Simulation summary

Q: What does hybrid DFT (HSE06) give for Cu at the Ti position (Cu_Ti) in anatase TiO₂ (most stable geometry for each charge state) (remark: the supercell may bias an open shell's anisotropy; not checked against measurements)?
A: The change in formation energy at a hydrostatic volume change of -1.5% (charge -1, Fermi level at the valence band top) is -16 meV, the change in formation energy at -2% biaxial strain in the (001) plane (charge -1, Fermi level at the valence band top) is 140 meV and the change in formation energy at -1% strain under uniaxial stress along [100] (charge -1, Fermi level at the valence band top) is 30 meV.

Task: estimate the B2GP-PLYP-D3(BJ)//ωB97X-D3(BJ) result for the gas-phase dissociation HfF3 → HfF2 + F (remark: not checked against measurements; the spin-orbit correction may lower a closed shell slightly too much).
Answer: bond dissociation energy at 0 K 6.69 eV

Task: estimate the r2SCAN+rVV10 result for Mg-doped tetragonal (P42/nmc) Hf₀.₅Zr₀.₅O₂ with Mg on 3.12% of cation sites and compensating vacancies on 1.56% of O sites (film constrained in plane to the (111) net of the polar phase, biaxially strained by -3%, own lowest-energy orientation, alloy modeled by one Zr₁₆Hf₁₅MgO₆₃ SQS) (remark: the tetragonal cell is distorted, and is tetragonal only on average).
Answer: effective coordination number of O 3.3 and mean bond length of O 2.126 Å

Q: What does DFT (PBEsol) give for interstitial Al (Alᵢ) in zinc-blende BP (q = +3) (remark: from a small supercell, whose images affect the defect strongly)?
A: The on-site force constant of Al (in any direction) is 19.8 eV/Å².

Q: What does r2SCAN+rVV10 give for Rh cluster with 5 atoms on Ag(111) (lowest-energy 2D structure, lying flat)?
A: The shortest Rh-Rh distance within the cluster is 2.39 Å, the shortest distance to a surface Ag atom is 2.63 Å, the net Bader charge on the cluster is -0.30 e, the net Hirshfeld spin moment on the cluster is 4.6 μB and the adhesion energy against the free cluster frozen in this shape (positive if bound) is 8.65 eV.

Task: estimate the B2GP-PLYP-D3(BJ)//ωB97X-D3(BJ) result for the gas-phase dissociative electron attachment e⁻ + HfCpH3 → HfH3⁻ + Cp (remark: not checked against measurements; a ground state's spin is unsure).
Answer: thermochemical threshold energy at 0 K 4.63 eV

Task: estimate the ωB97M-V//ωB97X-D3(BJ) result for the gas-phase dissociation SiMe3(iPr)⁺ → SiMe3⁺ + iPr (remark: not checked against measurements).
Answer: dissociation energy at 0 K 1.28 eV

Task: estimate the ωB97M-V/SMD//B3LYP-D4 result for Ge–O bond cleavage in Ge(OH)₃-OSiH₃ (a cluster model of SiGe oxide) by aqueous OH⁻ (associative pathway, 3 additional explicit waters, etchant concentration 1 mol/L) (remark: this method missed its lab check).
Answer: Gibbs energy barrier at 25 °C (largest rise from the reactants or any minimum reached first) 29.3 kJ/mol and log10 of the Eyring rate per bond in s⁻¹ (25 °C, 1 mol/L of etchant) 7.7

Task: estimate the DFT (r2SCAN) result for interstitial Cr (Crᵢ) in α-Ga₂O₃.
Answer: Bader charge of the Cr atom (defect charge +6) 2.24 e, Bader charge of the Cr atom (defect charge +5) 2.16 e, Bader charge of the Cr atom (defect charge +4) 2.04 e, Bader charge of the Cr atom (defect charge +3) 1.77 e and Bader charge of the Cr atom (defect charge +2) 1.42 e

Q: What does r2SCAN+rVV10 give for one Sn atom on free-standing 1H-MoS₂ single layer with one column of S (upper and lower) substituted by O (adsorption configuration, supercell of 81 atoms excluding the adatom)?
A: The highest filled level relative to the vacuum (on the atom's side) is -4.52 eV and the lowest empty level relative to the vacuum (on the atom's side) is -4.33 eV.

Q: What does HSE06-D3(BJ)//r2SCAN+rVV10 with a ωB97M-V cluster correction give for the reaction Ge-H* + Sn(NMe2)4 → Ge-Sn(NMe2)3* + HNMe2 (ligand exchange on a hydrogen-ended surface) on Ge(100) (2×1) surface with two H per dimer, one on each dimer atom (1.28 nm² slab cell) (remark: not checked against measurements)?
A: The activation barrier (from the adsorbed state) is 0.41 eV, the transition-state energy (relative to the separated reactants) is -0.43 eV, the reverse barrier (from the adsorbed products) is 1.34 eV and the overall barrier (largest rise from any state to a later one, desorption included) is 0.41 eV.

Task: estimate the scalar-relativistic r2SCAN result for a neutral Cr atom interacting with a neutral Lu atom in vacuum (chromium projectile, lutetium target at rest, energies in the laboratory system, classical scattering by the repulsive branch of the lowest state identified) (remark: not checked against measurements).
Answer: nuclear stopping cross section (at 130 eV) 176 eV Å², nuclear stopping cross section (at 389 eV) 345 eV Å², nuclear stopping cross section (at 1297 eV) 671 eV Å² and nuclear stopping cross section (at 3892 eV) 1100 eV Å²